At the HSE06 level, MgZn3Si2O8 (space group Cm) shows a formation energy of -2.1 eV per atom.
At the MS0 level, BaSrCl4 (space group No. 123) shows a volume of 31 Å³ per atom.
According to PET-OMAD-S (machine-learned potential), Ti2Rh (space group No. 139) has a lowest optical phonon at the zone centre (negative if imaginary) of 179.7 cm⁻¹.
At the LDA level, InAl3P2Sb2 (space group No. 35) shows a hole mass (harmonic mean over directions) of 0.325 m_e.
According to HSE06, GaAl6As5P2 (space group No. 160) has a calculated smallest direct gap of 2.433 eV.
According to HSE06, Ca2GaAl (space group No. 63) has a calculated band gap of 0.0 eV.
According to PBEsol, BaMg4O5 (space group C2/m) has a bulk modulus of 98 GPa.
At the r²SCAN level, Zn4Se3Te (space group Cm) shows a formation energy of -0.8 eV per atom.
According to r²SCAN, 3R-silver indium oxide (+2% [11-20] uniaxial strain) has a lowest optical phonon at the zone centre (negative if imaginary) of 82.10 cm⁻¹.
At the r²SCAN level, Sc4HfTiIr6 (space group No. 12) shows a density of 13.10 g/cm³, a mean distance to the nearest neighbour of 2.741 Å, a lattice constant a of 8.817 Å, a lattice constant b of 6.813 Å, a lattice constant c of 6.939 Å and a β of the conventional cell of 108.5 °.
At the PBEsol level, BaScAl (space group I4/mmm) shows a formation energy of -0.1 eV per atom.
According to LDA, MgCu2Zn2O5 (space group No. 160) (in the MgCd2Zn2O5 lattice) has a density of states within about 0.2 eV of the Fermi level of 0.690 states/eV per atom.